| compound | space group | system | functional | lowest optical phonon frequency at Γ (imaginary shown as negative) [1/cm] |
|---|---|---|---|---|
| TaVCu6Zn4 | I4/mmm | +2.4% shear strain between [110] and [001] | DFT (PBEsol) | 84.55 |